First-principles data

r²SCAN predicts that the (110) surface of MgWRu2 (Fm-3m) (ending in MgWRu2 over MgWRu2) has an outer atoms move out from slab middle (Mg) of 0.51 Å, an outer atoms move out from slab middle (W) of -0.21 Å and an outer atoms move out from slab middle (Ru) of -0.09 Å.

r²SCAN+rVV10 with HSE06 band edges gives bromine substituting for selenium (Br_Se) in Rb₄Th₂(P₂Se₆)₃ (P1̄) (2i site at (0.27, 0.03, 0.98), under the growth conditions most favorable for the defect) a formation energy with Fermi level in mid gap of 0.98 eV.

r²SCAN+rVV10 with HSE06 band edges gives nitrogen substituting for oxygen (N_O) in In₂MoO₄(TeO₃)₂ (P2₁/c) (4e Wyckoff site, (x, y, z) = (0.08, 0.05, 0.33)) a zero phonon line (electron capture at charge 0) of 2.42 eV, a relaxation energy (electron capture at charge 0) of 1.17 eV, a mean phonon energy (electron capture at charge 0) of 48 meV, a lower bound on the Huang Rhys factor (electron capture at charge 0) of 24.5, a classical barrier to nonradiative capture (electron capture at charge 0) of 0.34 eV and an emission peak if radiative (electron capture at charge 0) of 1.26 eV.

r²SCAN+rVV10 gives a (101̄0)-oriented wurtzite magnesium selenide surface (outermost layer MgSe, subsurface MgSe, from the bulk band edges) an electron affinity of 3.3 eV.

r²SCAN with HSE06 band edges predicts that Cl on O's site in Na2PdP2O7 (C2/c) (site 8f at 0.19 0.48 0.39, in the growth that favours it most) (remark: further charges may be stable) has a formation energy with Fermi level in mid gap of 2.92 eV.

HSE06 gives a lithium–lithium defect pair (Li_Ga–Li_Ga) in monoclinic gallium oxide (remark: the host may rearrange around Li_Ga–Li_Ga(+2)) a binding energy (positive if they attract) (Li_Ga(+1) + Li_Ga(+1) → Li_Ga–Li_Ga(+2)) of 1.78 eV.

r²SCAN+rVV10 gives ErTeI (Pmmn) (remark: 4f levels left out) an energy above hull of 4 meV/atom, a density of 6.31 g/cm³ and a formation energy with spin-orbit coupling of -1.604 eV/atom.

r²SCAN predicts that a self-trapped electron in ceria (CeO2) (Fm-3m) has a trapping energy of 0.26 eV, a level below conduction band of 0.69 eV, a distortion energy of 0.43 eV and a hopping barrier of 0.10 eV.

r²SCAN with HSE06 band edges predicts that cobalt substituting for magnesium (Co_Mg) in HP-clinoenstatite magnesium metasilicate (4e Wyckoff site, (x, y, z) = (0, 0.1, 0.25)) has a unpaired electrons (charge +2) of 1, a unpaired electrons (charge +1) of 0.00, a unpaired electrons (charge 0) of 3 and a unpaired electrons (charge -1) of 2.

r²SCAN predicts that the (001) facet of strontium gallium oxide Sr₅Ga₆O₁₄ (P2₁/c) (outermost layer a half layer of Sr, subsurface Sr, from the bulk band edges) has an ionization potential of 3.0 eV.

r²SCAN with HSE06 band edges gives a missing cadmium atom (v_Cd) in chalcopyrite cadmium germanium phosphide (I4̄2d) (in the growth regime where the defect forms most readily) a formation energy with Fermi level at valence band top (charge +2) of 1.86 eV, a formation energy with Fermi level at valence band top (charge +1) of 2.15 eV, a formation energy with Fermi level at valence band top (charge -1) of 2.95 eV and a formation energy with Fermi level at valence band top (charge -2) of 3.18 eV.

HSE06 predicts that Zn vacancy in LaYZn2As2O2 (P4mm) has a transition level above valence band (0/-2) of 0.19 eV and a transition level below conduction band (0/-2) of 1.38 eV.

r²SCAN+rVV10 gives HfTeS (Aem2) a calculated layer band gap of 0.19 eV, a calculated layer least direct gap of 0.84 eV and a calculated layer band gap with spin-orbit coupling of 0.00 eV.

r²SCAN predicts that Zr4Ta2C5 (C2/m) has a nearest neighbours (Ta–C) of 2.15 Å and a nearest neighbours (Zr–C) of 2.27 Å.

r²SCAN gives a random substitutional alloy of W₀.₂₅Cr₀.₇₅ (Im3̄m) a mean nearest neighbour distances (W–W) of 2.63 Å, a mean nearest neighbour distances (W–Cr) of 2.61 Å and a mean nearest neighbour distances (Cr–Cr) of 2.60 Å.

r²SCAN gives the (011) surface of CdAsP (I212121) (ending in half a plane of Cd over As) a mean surface energy of 0.61 J/m² and a mean tensile surface stress averaged over directions of -0.4 N/m.